Simulation summary

With r²SCAN+U+rVV10, we obtain for HfNiBi2O6 (P21/m) a magnetization M of 0.00 μ_B/atom.

With r2SCAN, we obtain for WZrN2 (Pnma) a magnetization M of 0.00 μ_B/atom.

With r2SCAN, we obtain for AlPd2Mn2Ge (P4/mmm) a magnetization M of 0.00 μ_B/atom.

Calculations on NiCsO2 (I-42d) with HSE06 yield a magnetization M of 0.00 μ_B/atom.